{"compound": "wurtz-stannite Cu2CdSiS4", "system": "Mn incorporated on the Si sublattice, sublattice concentration 1/4", "method": "HSE06", "substitution energy [eV]": 1.6}
{"compound": "Lu2C3N6", "space_group": "R32", "system": "P substituting for N, 1 in 24", "method": "PBEsol", "substitution energy [eV]": 2.2}
{"compound": "FeCo2NiB4", "space_group": "Pm", "system": "Ga incorporated on the B sublattice (site 3 of 4), sublattice concentration 1/16", "method": "HSE06", "substitution energy [eV]": 2.9}
{"compound": "chalcopyrite-type CuPN2", "system": "In incorporated on the P sublattice, sublattice concentration 1/8", "method": "HSE06", "remark": "doubtful: it includes the strain energy of another functional's geometry", "substitution energy [eV]": 5.2}
{"compound": "Y3CuAl3", "space_group": "P-1", "system": "Ge incorporated on the Al sublattice (next to 2 Al), sublattice concentration 1/12", "method": "N12", "substitution energy [eV]": -1.2}
{"compound": "L10 VIr", "system": "Ru incorporated on the vanadium sublattice, sublattice concentration 1/16", "method": "r²SCAN", "substitution energy [eV]": 0.4}
{"compound": "TiRhCu2", "space_group": "I4/mmm", "system": "Zr substituting for Ti, 1 in 9", "method": "r²SCAN", "substitution energy [eV]": 0.0}
{"compound": "Y2Pt4Ga3Si", "space_group": "C222", "system": "In substituting for Ga (4-fold site), 1 in 9", "method": "r²SCAN+SOC", "remark": "doubtful: it includes the strain energy of another functional's geometry", "substitution energy [eV]": 1.0}
{"compound": "BaCa3Pd", "space_group": "Pm-3m", "system": "Ni incorporated on the Pd sublattice, sublattice concentration 1/8", "method": "r²SCAN", "substitution energy [eV]": 1.6}
{"compound": "Mg2Pd8Zn", "space_group": "P4/mmm", "system": "Pt incorporated on the Pd sublattice (site 1 of 3), sublattice concentration 1/32", "method": "PET-OMAD-S (machine-learned potential)", "substitution energy [eV]": -0.2}
{"compound": "delafossite silver indium oxide", "system": "Se incorporated on the In sublattice, sublattice concentration 1/7", "method": "LDA", "remark": "doubtful: it includes the strain energy of another functional's geometry", "substitution energy [eV]": 4.2}
{"compound": "Cu2InGaS4", "space_group": "I-42m", "system": "Hg incorporated on the Cu sublattice, sublattice concentration 1/8", "method": "r²SCAN", "remark": "doubtful: two programs disagree under PBEsol", "substitution energy [eV]": 1.9}
{"compound": "Sr3Ag2Zn2P4", "space_group": "P-3m1", "system": "Si incorporated on the P sublattice (4-fold site), sublattice concentration 1/16", "method": "r²SCAN", "substitution energy [eV]": 1.6}